With HSE06@PBE, we obtain for α-quartz SiO2 (space group P3221) (-2% biaxial strain in the (0001) plane) a computed band gap E_g of 7.63 eV. In the lab, unstrained SiO2 (quartz, P3121) shows a band gap of 9.0 eV (approximate).

With HSE03, we obtain for hexagonal YLaCl6 (space group P-6) ((0001) biaxial strain, ε = +2%) a computed min. direct gap of 5.158 eV.

Calculations on trigonal Ga3AsSb2 (space group P3m1) (+3.6% axial strain in the [1-100] direction) with PBEsol yield a mean transverse normal strain of -0.835 %.

Calculations on δ-tantalum mononitride with PBEsol yield a density of states N(E) averaged over approximately E_F ± 0.2 eV of 0.407 states/eV per atom.

Calculations on orthorhombic Zr3TiN2 (space group Imma) (Ima2-type ordering) with LDA yield an atomic volume of 14.6 A^3/atom.

Calculations on rhombohedral PbSrNF (space group R3m) with PBEsol yield a formation energy per atom of -1.51 eV/atom.

Calculations on rhombohedral Al8AsP3Sb4 (space group R3m) (P = 1.5 GPa) with PBE yield a computed band gap E_g of 0.40 eV.

Calculations on tetragonal nickel monoxide (space group P4_2/mnm) with PBE yield a net magnetic moment μ of 0.92 μ_B/atom.